Formula & System & Functional & Remark & Result \\
\hline
amorphous HfO2 with 6.7 OH per nm² & reaction O-H* + Hf(NMe2)4 → O-Hf(NMe2)3* + HNMe2 (Hf(NMe2)4 = tetrakis(dimethylamido)hafnium) at a full inhibitor layer of butyltrihydroxysilane (bound by Si(nBu)(OH)3 + OH* → SiC4H11O3* + H2O; 4.2 per nm²), 1.19 nm² cell, gas at 10 Pa & transition-state theory on ωB97M-V//r²SCAN+rVV10 & not checked against measurements; from a constrained structure, not a true saddle; one patch of a glass that a learned potential made; other bonds change too; the reference layer relaxed to a lower form; with estimated vibrations & log10 of the rate constant of the reaction from the adsorbed state in s⁻¹ (250 °C) -44.6 \\
bare (100) face of TiN & reaction [C2H5S]* + MoCl5 → Cl* + [C2H5S]MoCl4* at a full inhibitor layer of ethanethiol (bound by EtSH → C2H5S* + ½ H2; 5.0 per nm²), 10 Pa gas pressure, 1.78 nm² cell & transition-state theory on optB88-vdW//r²SCAN+rVV10 & not checked against measurements; from a constrained structure, not a true saddle; in the adsorbed product the ligand only bridges to the surface; its electronic state is in doubt; no saddle was found; other bonds change too; the adsorbed precursor is ionized, so this holds only at about one per cell; the product can fall back, so it assumes a further step that takes 1 s; with estimated vibrations & log10 of the net rate per site in s⁻¹, ignoring competing reactions (250 °C) 4.1; log10 of the net rate per site in s⁻¹, ignoring competing reactions (400 °C) 1.4; log10 of the net rate per site in s⁻¹, ignoring competing reactions (550 °C) -1.7 \\
bare W(110) & reaction [C6H6N]* + Ta(NMe2)5 → NMe2* + [C6H6N]Ta(NMe2)4* (Ta(NMe2)5 = pentakis(dimethylamido)tantalum) at a full inhibitor layer of aniline (bound by aniline → C6H6N* + ½ H2; 2.7 per nm²), less one molecule per cell,, 1.48 nm² cell & optB88-vdW//r²SCAN+rVV10 & not checked against measurements; from a constrained structure, not a true saddle & transition-state energy (relative to the separated reactants) 0.73 eV; activation barrier (from the adsorbed state) 1.97 eV \\